First-principles data

DFT (PBEsol) run on Au3Sn2Sb2 (space group C2/m), (110) surface, 12.1 Å film finished: average distance from each atom to its closest neighbor = 2.725 Å, film thickness (nucleus to nucleus) = 10.76 Å, shortest interatomic contact = 2.658 Å
DFT (r2SCAN) run on NiPtO3 (space group R-3), (11-20) surface, 7.7 Å film (remark: not the ground state) finished: average distance from each atom to its closest neighbor = 1.918 Å, film thickness (nucleus to nucleus) = 7.493 Å, shortest interatomic contact = 1.805 Å
DFT (r2SCAN) run on V3GaC (space group Cmcm, #63), (110) surface, 5.7 Å film finished: average distance from each atom to its closest neighbor = 2.042 Å, film thickness (nucleus to nucleus) = 4.599 Å, shortest interatomic contact = 1.862 Å
DFT (PBEsol) run on Nb5Ni, thin (010)-oriented layer, about 13 Å thick ({110} on the underlying cubic axes), with Ta for the outermost Nb finished: average distance from each atom to its closest neighbor = 2.675 Å, thickness between the outermost atoms = 10.99 Å, nearest-neighbour distance from a substitution site to the rest of the slab = 2.713 Å
r²SCAN+rVV10 run on Ti2ZrMoSe8 (space group C2/m, #12), freestanding sheet, 1 layer finished: average distance from each atom to its closest neighbor = 2.568 Å, thickness between the outermost atoms = 3.164 Å, lattice constant a = 6.192 Å, unit-cell edge length b = 7.163 Å
DFT (r2SCAN) run on ZrRhZnIn (space group F-43m, #216), (110) surface, 9.1 Å film finished: average distance from each atom to its closest neighbor = 2.693 Å, film thickness (nucleus to nucleus) = 8.183 Å, shortest interatomic contact = 2.664 Å
DFT (PBEsol) run on AgAu3Sn (space group C2/c), (110) surface, 9.1 Å film finished: average distance from each atom to its closest neighbor = 2.778 Å, film thickness (nucleus to nucleus) = 8.077 Å, shortest interatomic contact = 2.714 Å
hybrid DFT (HSE06) run on HgZn2S2Se (space group R3m, #160), (11-20) surface, 7.9 Å film finished: average distance from each atom to its closest neighbor = 2.360 Å, film thickness (nucleus to nucleus) = 7.000 Å, shortest interatomic contact = 2.264 Å
DFT (r2SCAN) run on Mo4Cr3 (space group I4/mmm, #139), (100) surface, 6.0 Å film finished: average distance from each atom to its closest neighbor = 2.418 Å, film thickness (nucleus to nucleus) = 4.437 Å, shortest interatomic contact = 2.337 Å
DFT (r2SCAN) run on FePt3Ga (space group C2/c, #15), (001) surface, 6.6 Å film finished: average distance from each atom to its closest neighbor = 2.545 Å, film thickness (nucleus to nucleus) = 4.595 Å, shortest interatomic contact = 2.472 Å
hybrid DFT (HSE06) run on calcium diselenite (space group C2/c, #15), (001) surface, 13.4 Å film finished: average distance from each atom to its closest neighbor = 1.753 Å, film thickness (nucleus to nucleus) = 12.67 Å, shortest interatomic contact = 1.640 Å
hybrid DFT (HSE06) run on MgLa2O4 (space group Cmce), (110) surface, 5.0 Å film finished: average distance from each atom to its closest neighbor = 2.093 Å, film thickness (nucleus to nucleus) = 4.265 Å, shortest interatomic contact = 1.947 Å